Task: estimate the LAK on r2SCAN geometries result for a hydroxyl's O at interstitial H (charge +1) in low-density non-crystalline InGaZnO₄ (mass density 5.24 g/cm³) (remark: such values missed their lab check; a learned potential made the glass; some sites aren't minima in HSE06; some sites include a lasting rearrangement of the glass).
Answer: size of the quadrupole coupling C_Q of ¹⁷O (mean over the 5 sites where it's bonded to 1 In and 1 Ga) 6.64 MHz and size of the quadrupole coupling C_Q of ¹⁷O (mean over the 3 sites where it's bonded to 3 Zn) 5.92 MHz